Simulation summary

Task: estimate the r2SCAN result for substitutional Co on Si sites at the (114)[11̄0] symmetric tilt grain boundary of C11b-MoSi₂ (substituting for Si 0.2 Å from the boundary plane, one solute atom per 0.81 nm²) (remark: not checked against measurements).
Answer: segregation energy from a substitutional site in bulk MoSi2 (negative if bound) -2.69 eV